DFT results

- Co₂SnPb₃ (Fmm2): r²SCAN mean distance from Pb to its 15 nearest neighbours 3.253 Å